First-principles data

compound  symmetry  case  method  remark  result
monoclinic Mo4S7  Pm, monoclinic  -  r²SCAN+rVV10  -  bulk elastic modulus 50 GPa
hexagonal AlMoO3  P6_3/mmc, hexagonal  temperature: 300  Boltzmann equation in PET-OMat, on a structure that the potential relaxed and DFT didn't  -  relative weight of the Wigner coherence term in κ_lat at 300 K (BTE with an ML interatomic potential) 0.55 %; proportion of heat-carrying phonon scattering due to 4-phonon interactions at 300 K (Peierls-Boltzmann equation, machine-learning force field) 2.4 %; Λ_50 at 300 K (phonon BTE, MLIP) 75.0 nm; lattice contribution to the a-axis thermal conductivity at 300 K (MLFF + BTE) 66.44 W m-1 K-1; lattice contribution to the thermal conductivity along b at 300 K (Boltzmann transport, ML interatomic potential) 66.44 W m-1 K-1; lattice thermal conductivity along [001] at 300 K obtained by solving the BTE with MLIP force constants 27.88 W m-1 K-1
monoclinic Mo3C2 (10-1) surface  C2/m, monoclinic  -  r2SCAN  -  work function 4.31 eV
Mo2OsAl4B2  Cmmm  -  r2SCAN  -  modulus of rigidity (G) 155 GPa; elastic modulus 376 GPa
LiSi11B6  Cmce  -  r2SCAN  -  bulk elastic modulus 106 GPa
tetragonal SrRh2Bi2 (100) surface  P4/nmm, tetragonal  -  r2SCAN  -  work function 3.73 eV
SrOsIrSi2  I-4m2  -  r2SCAN  -  formation energy -0.76 eV atom⁻¹
rutile chromium dioxide (001) surface  P4_2/mnm, tetragonal  -  r2SCAN  -  γ_surf 1.29 J/m²
orthorhombic FeBe2Al4  Cmcm, orthorhombic  -  r2SCAN  -  formation energy -0.05 eV atom⁻¹
orthorhombic HoNiC2  Amm2, orthorhombic  -  r2SCAN  4f moments left out  net magnetization 0.00 μB/atom
tetragonal Fe3Co2NiSi2  P-4m2, tetragonal  temperature: 600  Boltzmann equation in r²SCAN  -  r2SCAN Boltzmann-equation mean phonon linewidth relative to frequency at 600 K 1.80 %; fractional contribution of intermode tunnelling to κ_ph at T = 600 K from the phonon Boltzmann equation in r2SCAN 6.00 %
trigonal MgBe2N2  P-3m1, trigonal  -  r²SCAN with the gap of HSE06, with independent particles  -  largest principal refractive index in the long-wavelength limit 2.08; Wemple–DiDomenico oscillator energy 10.6 eV
TiTaB2  Pmc21  -  r2SCAN  -  modulus of rigidity (G) 216 GPa; elastic modulus 506 GPa
rhombohedral BiInTe2 (21-34) surface  R-3m, rhombohedral  -  r²SCAN+rVV10  -  γ_surf 0.42 J/m²
CdAl4P4S  I-4  -  r2SCAN  -  ρ 2.94 g cm⁻³; E_hull (compound itself excluded from the hull) 58 meV per atom; atomization energy per atom 3.90 eV atom⁻¹
BiN  P63mc  -  r2SCAN  -  formation energy 0.83 eV atom⁻¹